Simulation summary

| Crystal | Space group | Case | Theory | Substitution energy [eV] |
|---|---|---|---|---|
| Co₃PdNi₆ | No. 11 | Fe-on-Pd substitution, site fraction 1/4 | MACE-MPA-0 (machine-learned potential) | -0.28 |
| KP₂BiS₆ | No. 4 | Se-on-S substitution (site 2 of 6), site fraction 1/24 | DFT-HSE06 | 0.27 |